Simulation summary

P substituting for N in H3GaNF3 in C2 (1 in 6) was studied in DFT (r2SCAN), where its calculated width of the largest electronic gap close to EF equals 5.252 eV and its calculated energy gap between occupied and unoccupied states equals 5.252 eV.